Simulation summary

FeB-type TiB, (001) slab, 4.6-Å-thick slab; PBE; surface energy: 3.0 J m⁻²
Fe2CoPt (space group Cmcm), (001) surface, 6.1 Å film; EAM (force field); surface energy: 2.3 J m⁻²
rutile VO₂ (space group P4₂/mnm, tetragonal), (100) slab, 11.5-Å-thick slab; PBE; surface energy: 0.5 J m⁻²
chalcopyrite ZnGeP₂ (space group I4̄2d, tetragonal), (110) slab, 5.8-Å-thick slab; LDA (remark: doubtful: it includes the strain energy of another functional's geometry); surface energy: 1.0 J m⁻²
LaY (space group R3m), (11-20) surface, 7.4 Å film; PBEsol (remark: doubtful: it includes the strain energy of another functional's geometry); surface energy: 1.2 J m⁻²
D022 TiAl₃, (100) slab, 7.7-Å-thick slab; PBE; surface energy: 1.8 J m⁻²
hexagonal NaBeAs (space group P6₃/mmc, hexagonal), (112̄0) slab, 3.8-Å-thick slab; PET-OMAD-S (machine-learned potential); surface energy: 0.8 J m⁻²
beta-GaAlO3 (space group C2/m), (001) surface, 16.8 Å film; PBE; surface energy: 1.9 J m⁻²